First-principles data

With RPBE-D3//r2SCAN+rVV10, we obtain for clean MgO(100) with adsorbed NH3 (associative (non-dissociative) adsorption at 0.71 nm⁻²) an adsorbate binding energy Eb (more negative = stronger binding) of -0.62 eV. With r2SCAN+rVV10 on rev-vdW-DF2 geometries, we obtain for an ordered monolayer of the alkyne C20H38 (Si-H* + R-C≡CH → Si-CH=CHR*, R = octadecyl) on H/Si(111) (1 ML, on-top sites) (surface density 3.13 molecules per nm², 2 in each cell) (remark: this kind of calculation missed its lab check; such changes were mostly too negative) a work function shift ΔΦ on coating (vacuum-level step, excluding band bending) of -0.88 eV. Calculations on the gas-phase dissociation V(O)Me⁻ → VO + CH3⁻ with ωB97M-V//ωB97X-D3(BJ) (remark: not checked against measurements) yield an E_diss at 0 K of 3.53 eV. With PW6B95-D3(BJ)//ωB97X-D3(BJ), we obtain for the gas-phase adduct of Ru(CH2CHCH2)2 with SiH2Cl2 preceding oxidative addition to form RuH(CH2CHCH2)2(SiHCl2) (singlet spin state) (remark: not checked against measurements) an enthalpy relative to the separated reactants at 298 K of -104.9 kJ mol⁻¹. Calculations on hydrogen interstitial defect in amorphous In-Ga-Zn oxide of metal composition In:Ga:Zn = 1:1:4 (charge state q = -1, hydroxyl with r(O–In) = 2.27, 2.32, 2.44 Å and r(H···O) = 1.61 Å to the next O) with r²SCAN (remark: a learned potential made the glass; this method's wavenumbers just missed their lab check) yield a harmonic vibrational frequency of the O-H stretch of 2916 cm^-1, a R_O-H of 1.004 angstrom and a Bader charge on H of 0.61 e. Calculations on an O atom (bonded to 1 Si at 1.59 Å and 1 Ga at 1.78 Å with an angle of 131°; 1.5 Å into the amorphous SiO2 from the interface at the N face (000-1) of GaN) in a stack of slab of GaN with SiO2-covered polar faces with PBEsol ΔSCF on HSE06 geometries (remark: atoms' shifts narrowly missed their lab check; one small model of the interface) yield an O 1s binding energy shift relative to the average inside the amorphous SiO2 of -1.16 eV, an O 1s BE shift due to initial-state effects, relative to the average BE inside the a-SiO2 layer of -0.33 eV and a final-state contribution to the O 1s core-level shift relative to the mean line inside the amorphous SiO2 of -0.83 eV. With DD-r2SCAN, we obtain for the point defect Au_i in α-Al2O3 (R-3c, No. 167) (spin-polarized, total moment 1 μB at charge state 0 and 0 μB at charge state -1) (remark: one charge is never the lowest (negative U); such values missed their lab check) a reorganization energy in charge state 0, from the optimized geometry of charge state -1 of 1.85 eV and a reorganization energy in charge state -1, from the optimized geometry of charge state 0 of 1.61 eV. With r2SCAN with HSE06 band edges, we obtain for interstitial Cl in rutile TiO2 (P42/mnm) (remark: a lower state may be missing; the guest may have taken a host atom's site) a most positive stable charge state of 1 e and a lowest stable charge state of -1 e.